Computed values

Ag2GeMnS4 (No. 82) was studied in r2SCAN, where its maximum spin magnetic moment on a single atom equals 4.305 μ_B.
The V_Li[0] defect in a sheet of H2LiN (supercell size: 48 atoms, reference: pure elements) was studied in LDA (remark: doubtful: it includes the strain energy of another functional's geometry), where its formation enthalpy equals 3.27 eV.
the HfNZr2(100) surface (No. 36) (6.4 Å thick layer) was studied in r2SCAN, where its calculated band gap equals 0.00 eV.
the Cu2O4ScY(11-20) surface (No. 164) (6.7 Å thick layer) was studied in HSE06, where its mean nearest-neighbor separation equals 1.881 Å, its slab thickness d between the centres of the outermost atoms equals 5.092 Å and its shortest interatomic contact equals 1.808 Å.